Calculated properties

r2SCAN+rVV10 run on 6H-SiC (space group P63mc), (10-12) surface (remark: may be polar) finished: surface energy γ = 3.83 J/m^2 [experiment: SiC (phase not stated): mean surface energy = 2.8 J/m² (ceramic)]
r2SCANh run on Cd27Be6Ga2S35 (space group P1) finished: calculated band gap E_g = 1.27 eV
r2SCAN run on YNi4As2 (space group P4_2/mnm) finished: crystallographic density D_x = 8.10 g/cc, E_hull (compound itself excluded from the hull) = 9 meV per atom, cohesive energy = 4.71 eV per atom, total density of states (TDOS) at E_F = 0.73 per eV per atom
r2SCAN run on LaYMgTeSe3 (space group Pnma) finished: E_form = -1.88 eV per atom
r2SCAN run on Y2Hf2N3 (space group R-3m) finished: shear modulus = 128 GPa, modulus of elasticity = 310 GPa
r2SCAN, against HSE06's band edges run on Ba2AlTaO6 (space group Fm-3m), vacant O site finished: oxygen-vacancy donor ionization energy (E_C − E_D) = 0.99 eV, energy of the defect's acceptor level (E_VBM = 0) = 4.81 eV, deepest defect level measured from the nearest band edge = 1.91 eV
r2SCAN run on NiIr2Zn2Ge2 (space group P4/mmm) finished: shear modulus = 65 GPa, modulus of elasticity = 174 GPa
r2SCAN run on NbVB2 (space group Cmcm), dilute-limit Cu incorporation finished: solution enthalpy ΔH_sol of copper = 2.00 eV, solution energy of Cu at the solubility limit = 2.00 eV, change in supercell volume due to one Cu atom = 8.1 Å3, solution enthalpy difference (at saturation minus from the element) = 0.00 eV
r2SCAN run on Cd2Pb3Bi (space group I41/amd), (112) surface finished: surface energy γ = 0.35 J/m^2
r2SCAN run on In4AlN5 (space group Cm), neutral N vacancy finished: vacancy-induced change in total magnetic moment = 0.00 μ_B
HSEsol run on La3ThW6O24 (space group P1) finished: E_form = -2.72 eV per atom
r2SCAN+rVV10 run on Na3Li4Ag2As3 (space group Cc) finished: crystallographic density D_x = 4.41 g/cc, E_hull (compound itself excluded from the hull) = 79 meV per atom, cohesive energy = 2.63 eV per atom
r2SCAN+rVV10 run on Be3TeSe2 (space group Imm2) finished: crystallographic density D_x = 4.61 g/cc, E_hull (compound itself excluded from the hull) = 29 meV per atom, cohesive energy = 4.01 eV per atom
r2SCAN+rVV10 run on NaTb2Mg2Nb3B12 (space group P-6m2) (remark: 4f moments left out) finished: magnetization M = 0.00 μ_B/atom
HSE06 run on CaCu2TiO4 (space group P2/c) finished: calculated minimum direct band gap = 2.90 eV
r2SCAN run on Ba3Mg2Sn3 (space group Cmcm) finished: magnetization M = 0.00 μ_B/atom